According to r²SCAN+rVV10, the reaction Y(acnac)* + Hacnac(g) → Y(acnac)2* + H* (on O) (acnac = 4-iminopent-2-en-2-olate) at a top Y atom (originally bonded to 5 O) on pristine bixbyite Y$_{2}$O$_{3}$(111) surface (cell area 1.94 nm²) (remark: not checked against measurements; a state may be metastable) has a reaction energy of the ligand's uptake of -2.27 eV.

According to HSE06-D3(BJ)//r²SCAN+rVV10, the reaction Ga* + F* + H2(g) → GaH* + HF(g) at a top Ga atom (originally bonded to 3 N and 3 F) on GaN(0001) with F at three quarters of a monolayer relative to the top Ga layer (cell area 1.40 nm²) (remark: not checked against measurements; the polar slab has an unscreened field) has a reaction energy of the ligand's uptake of 0.66 eV.

According to RPBE//r²SCAN+rVV10, the reaction Ga* + NH3(g) → Ga(NH3)* at a top Ga atom (originally bonded to 5 F) on amorphous GaF$_{3}$ (cell area 1.39 nm²) (remark: not checked against measurements; one site of one small amorphous model) has a reaction energy of the ligand's uptake of -0.74 eV.

At the ωB97M-V//r²SCAN+rVV10 level, the reaction Al* + PEt3(g) → Al(PEt3)* at the added Al atom (originally bonded to 5 F) on α-AlF$_{3}$(01$\bar{1}$2) with one extra AlF$_{3}$ formula unit (cell area 1.92 nm²) (remark: not checked against measurements; a state may be metastable) shows a reaction energy of the ligand's uptake of -1.13 eV.

At the ωB97M-V//r²SCAN+rVV10 level, the reaction Zr* + F* + HI(g) → ZrI* + HF(g) at the added Zr atom (originally bonded to 6 F) on β-ZrF$_{4}$(100) bearing one additional ZrF$_{4}$ unit (cell area 1.54 nm²) (remark: not checked against measurements) shows a reaction energy of the ligand's uptake of 0.40 eV.

At the RPBE//r²SCAN+rVV10 level, the reaction Cu(CF3COO)* + Cl* + CF3COOH(g) → Cu(CF3COO)2* + HCl(g) at a top Cu atom (originally bonded to 4 Cl) on CuCl$_{2}$(001) slab (cell area 1.67 nm²) (remark: not checked against measurements; a lower magnetic state may exist; its electronic state is in doubt) shows a reaction energy of the ligand's uptake of 1.07 eV.

At the ωB97M-V//r²SCAN+rVV10 level, the reaction Hf(C2H5)3* + F* + C2H6(g) → Hf(C2H5)4* + HF(g) at the added Hf atom (originally bonded to 6 F) on HfF$_{4}$(100) with an extra HfF$_{4}$ formula unit (cell area 1.52 nm²) (remark: not checked against measurements) shows a reaction energy of the ligand's uptake of 3.07 eV.

According to r²SCAN+rVV10, the reaction Mn(N2H4)* + N2H4(g) → Mn(N2H4)2* at a top Mn atom (originally bonded to 5 Cl) on MnCl$_{2}$(10$\bar{1}$4) slab (cell area 1.58 nm²) (remark: not checked against measurements) has a reaction energy of the ligand's uptake of -1.54 eV.

At the HSE06-D3(BJ)//r²SCAN+rVV10 level, the reaction Hf(NH2)* + F* + NH3(g) → Hf(NH2)2* + HF(g) at a top Hf atom (originally bonded to 6 F; already out on the surface, 6.3 Å from its lattice site) on F-covered monoclinic HfO$_{2}$($\bar{1}$11), 18.3 F atoms/nm² (on a reconstructed surface, cell area 1.31 nm²) (remark: not checked against measurements; the surface has many rebuilt forms, and lower ones may exist; the surface is metastable, as it has a lower form) shows a reaction energy of the ligand's uptake of 0.71 eV.

According to HSE06-D3(BJ)//r²SCAN+rVV10, the reaction MgCl2* + PEt3(g) → MgCl2(PEt3)* at a top Mg atom (originally bonded to 5 O) on clean MgO(100) surface (cell area 1.41 nm²) (remark: not checked against measurements; a state may be metastable) has a reaction energy of the ligand's uptake of -1.27 eV.

At the rev-vdW-DF2//r²SCAN+rVV10 level, the reaction Ag* + Cl* + CH3OH(g) → Ag(OCH3)* + HCl(g) at a top Ag atom (originally bonded to 4 Cl) on AgCl(100) slab (cell area 1.81 nm²) (remark: not checked against measurements; the whole slab distorted, so it may not be the real surface) shows a reaction energy of the ligand's uptake of 1.13 eV.

At the HSE06-D3(BJ)//r²SCAN+rVV10 level, the reaction La(SCH3)2* + Cl* + CH3SH(g) → La(SCH3)3* + HCl(g) at a top La atom (originally bonded to 8 Cl) on LaCl$_{3}$(10$\bar{1}$0) slab (cell area 1.96 nm²) (remark: not checked against measurements) shows a reaction energy of the ligand's uptake of 0.31 eV.